{"compound": "free-standing SnO2 in the rutile structure (P42/mnm, (110) slab, thickness = 6 cation layers)", "system": "2 × 1 lateral supercell, no passivation, Ga_Sn ×2 and V_O ×1 per 43 Å² cell, dopants in the outermost cation plane", "method": "PBEsol on r2SCAN+rVV10 geometries", "remark": "the same calculation in r2SCAN+rVV10 missed its lab check", "segregation energy from the film's middle (negative if favorable) [eV per Ga]": -0.506}
{"compound": "a free-standing (001) film of 6 cation layers cut from monoclinic (P21/c) Hf0.5Zr0.5O2", "system": "Hf and Zr in alternate planes, 2×1 cell, bare, doped with 2 Ga for Hf and 1 O vacancy per 53 Å² cell, dopants in the outermost cation layer at the face with the lower vacuum level before doping", "method": "r2SCAN on r2SCAN+rVV10 geometries", "remark": "the same calculation in r2SCAN+rVV10 missed its lab check; the doped film is only metastable with the dopants in the middle", "segregation energy from the film's middle (negative if favorable) [eV per Ga]": -0.980}